Calculated properties

r²SCAN on r²SCAN+rVV10 geometries predicts that intact adsorbed N2O on bare (010) surface of NiSi (space group Pnma, b < a and b < c) (coverage 0.89 per nm²) (remark: the thin slab distorts; the surface is metastable, as it has a lower form; at best metastable, as a reacted form is lower; a bond of the surface opens) has a work function after adsorption of 5.04 eV. PBEsol on r²SCAN+rVV10 geometries predicts that perovskite-type CaTiO3 in which lanthanum replaces 2 of the calcium atoms and gallium replaces 2 of the titanium atoms in 8 formula units (one quasi-random cell, stress-free, space group Pm, pseudocubic axes a ≤ b ≤ c) (remark: not checked against measurements) has a mean Born dynamical charge of lanthanum in the a direction of 4.24 e, a ⟨Z*bb⟩ of La of 4.23 e, an avg. La Born effective charge (BEC, cc component) of 3.89 e, a mean Born dynamical charge of calcium in the a direction of 2.44 e, a ⟨Z*bb⟩ of Ca of 2.51 e and an avg. Ca Born effective charge (BEC, cc component) of 2.61 e. HSE06 on r²SCAN geometries predicts that an In atom (neighbours O at 2.05, 2.30, 2.33 and 2.35 Å; nearest metal In at 3.22 Å; 2.09 Å from the defect) with the most spin in its sphere at an O vacancy (charge +1; the missing O was bonded to 3 In; nearest metals In at 2.1 Å, In at 2.3 Å, In at 2.4 Å, Ga at 3.6 Å and Zn at 3.7 Å) in low-density amorphous InGaZnO4 (5.53 g/cm³) (remark: a learned potential made the glass; this form is never the stable one in HSE06) has a s-projected atomic spin population (PAW sphere) of 0.189 electrons, an on-site p spin magnetisation within the PAW radius of 0.057 electrons and an on-site d spin population (PAW sphere) of -0.001 electrons. r²SCAN predicts that a freestanding NW (wire axis ∥ [110], D = 1.04 nm) of Mo [Im-3m, no. 229] (24 atoms per repeat) (remark: magnetic here, unlike the bulk, perhaps spuriously) has an average bond length change upon relaxation from the ideal cut of -2.5 % and a maximum transverse internuclear separation d_max in the wire of 9.4 Å. r²SCAN+rVV10 gives the band of the Si-H stretch of SiH bonded to three Si (one mode per cell) at the reacting site after the step GeH4(g) → GeH3* + H* (at two bonded surface atoms (bare Si and bare Si)) on otherwise H-terminated Si(110) (1.3 nm² cell) (remark: the product may have lower forms) a harmonic frequency of 2143 cm-1, a Morse-estimated fundamental ν01 of 2063 cm-1 and a harmonic freq. (deuterated, H → D) of 1541 cm-1. r²SCAN + spin-orbit coupling + Boltzmann transport with a constant mean free path predicts that Ru2BaP2 [I4/mmm, no. 139] (r2SCAN structure) (remark: not checked against measurements) has a transverse orbital magnetoresistance Δρ/ρ at Bλ = 100 T nm (averaged over three axes) of 0.36 %, a transverse orbital magnetoresistance Δρ/ρ at Bλ = 1000 T nm (averaged over three axes) of 23 %, an ordinary (orbital) longitudinal magnetoresistance averaged over three axes at a field–mean-free-path product of 100 T nm of 0.11 % and an ordinary (orbital) longitudinal magnetoresistance averaged over three axes at a field–mean-free-path product of 1000 T nm of 4.5 %. PBEsol on r²SCAN geometries predicts that Cu migration by the vacancy mechanism in WSi2 [I4/mmm] (on W's site, paired with a vacancy of W) (remark: not checked against measurements; an upper bound; activation energies built on it missed their lab check) has an Em in the (001) plane of 6.89 eV, an upper-bound activation energy for migration in three dimensions of 7.39 eV and a highest saddle-point energy for solute jumps, relative to the most stable solute–vacancy pair of 2.33 eV. PBEsol on HSE06 geometries predicts that the tin-carbon pair (Sn_Si–C_Si) in low quartz (SiO2) (charge +1, spin 1/2, about C1 symmetry) has a total spin population on the C atoms of 0.00 electrons, a total spin population on the O atoms of 1.01 electrons, a total spin population on the Si atoms of -0.01 electrons and a total spin population on the Sn atoms of 0.00 electrons. scalar-relativistic r²SCAN gives the F–Rh pair (neutral atoms, isolated) (lowest electronic state found) a highest occupied one-electron energy level at an internuclear separation of 0.5 Å of -5.20 eV, a highest occupied one-electron energy level at an internuclear separation of 0.6 Å of -5.32 eV, a highest occupied one-electron energy level at an internuclear separation of 0.7 Å of -5.09 eV, a highest occupied one-electron energy level at an internuclear separation of 0.8 Å of -4.84 eV, a highest occupied one-electron energy level at an internuclear separation of 0.9 Å of -4.64 eV and a highest occupied one-electron energy level at an internuclear separation of 1 Å of -4.52 eV. LAK on r²SCAN geometries gives an In atom (neighbours O at 2.08, 2.12, 2.14, 2.18, 2.38 and 2.49 Å; nearest metal Ga at 3.06 Å; 2.59 Å from the defect) at interstitial H (charge +1; as a hydroxyl; nearest metals Zn at 2.6 Å, In at 2.6 Å, In at 2.6 Å, Zn at 3.0 Å and Ga at 3.0 Å) in amorphous In-Ga-Zn oxide (In:Ga:Zn = 2:1:1) (remark: such values missed their lab check, which had only other elements; a learned potential made the glass) a quadrupole coupling constant C_Q of ¹¹⁵In of 286 MHz and an electric-field-gradient (EFG) asymmetry η of 0.57. HSE06 on r²SCAN+rVV10 geometries gives polar orthorhombic (Pca21) ZrO2 with Y on 6.25% of the cation sites and compensating vacancies on 1.56% of the O sites, with the dopants filling adjacent cation planes in turn, normal to the polar phase's b axis (stress-free, Zr30Y2O63 cell, uniform polarization reversal through the tetragonal structure) (remark: not checked against measurements) a transition-state energy for polarization switching, relative to the initial polar state of 24.8 meV per formula unit. transition-state theory with Eckart tunneling on PW6B95-D3(BJ)//ωB97X-D3(BJ) predicts that the gas-phase ligand exchange Ir(MeCp)(cod) + Al(CH3)3 → Ir(CH3)(cod) + Al(MeCp)(CH3)2 (cod: 1,5-cyclooctadiene) (remark: not checked against measurements; in ωB97M-V at 300 °C it's limited by the products' separation, so only an upper bound; part of the path wasn't followed, so the barrier may be higher) has a log₁₀ of the rate coefficient in cm³ molecule⁻¹ s⁻¹ at 100 °C in the high-pressure limit of -31.8, a log₁₀ of the rate coefficient in cm³ molecule⁻¹ s⁻¹ at 200 °C in the high-pressure limit of -26.8, a log₁₀ of the rate coefficient in cm³ molecule⁻¹ s⁻¹ at 300 °C in the high-pressure limit of -23.5 and a log₁₀ of the rate coefficient in cm³ molecule⁻¹ s⁻¹ at 400 °C in the high-pressure limit of -21.2. optB88-vdW//rev-vdW-DF2 predicts that the SiCH3* + H* → CH4* + Si* step on the Si-terminated (112) facet of tetragonal MoSi2 (remark: the same calculation in rev-vdW-DF2 missed its lab check; the surface itself rearranges) has an activation barrier with respect to the separately adsorbed reactants of 2.24 eV. HISS predicts that an oxygen-for-phosphorus substitution (O_P) in zinc-blende InP [F-43m, no. 216] (net spin 0 μB at charge +1 and 1 μB at charge 0) (remark: such values missed their lab check) has a 0 K emission peak width (FWHM) for capture of a CBM electron by the +1 charge state of 0.14 eV and a PL FWHM (0 K, hole capture, initial charge 0) of 0.14 eV. GGA-PBEsol predicts that Be migration by the vacancy mechanism in bixbyite In2O3 [Ia-3] (path: the lowest for long-range travel, on In's site, paired with a vacancy of In, charge -4) (remark: the pair may not be bound; not checked against measurements) has an E_mig of 1.84 eV. PBEsol ΔSCF on r²SCAN+rVV10 geometries predicts that a surface N atom (bonded to Si, and to Mo of the adsorbate; accepting an H bond from N; level with the adsorbate-free surface's top heavy atom) beside the adsorbed product of the step N-MoCl4* + N2H4 → N-MoCl3(NHNH2)* + HCl (earlier: MoCl5 binds at N-H and loses Cl as HCl) on β-Si3N4 (0001) with surface densities of 6.0 nm⁻² for NH2 and 6.0 nm⁻² for NH (coverage 0.67 per nm²) (remark: its lab check passed, but had no case like this; the product may have lower forms) has a binding energy Eb of the nitrogen 1s level with respect to the vacuum level of the surface without adsorbates (calibrated to one measured line) of 400.70 eV and a N 1s chemical shift referenced to the substrate's own N 1s line of 0.15 eV.